DyMn2 (space group Cmcm) | r²SCAN (remark: metallic, and in good metals electrons carry most of the heat) | bulk modulus divided by modulus of rigidity: 1.31 | longitudinal sound velocity: 3.76 km s⁻¹ | transverse sound velocity: 2.32 km s⁻¹ | average acoustic velocity: 2.56 km s⁻¹ | T_Debye: 283 K | minimum lattice thermal conductivity: 0.65 W/m·K
KIrIn3 (space group Pm-3m), Mössbauer signal from 193Ir nuclei | r²SCAN | iridium isomer shift referenced to metallic iridium: -0.34 mm/s | QS(Ir): 0.00 mm/s
Ag3GeF6 (space group Pnnm) | r²SCAN | average QTAIM charge of Ag: 0.57 e | average QTAIM charge of Ge: 2.77 e | average QTAIM charge of F: -0.75 e
BaPtV2O8 (space group C2/m) | r²SCAN | shear modulus: 29.4 GPa | Young's modulus E: 75.2 GPa | Poisson's ratio ν: 0.28 | crystal density: 5.13 g/cc | bulk modulus −V(∂P/∂V): 46.8 GPa | universal anisotropy factor AU: 1.1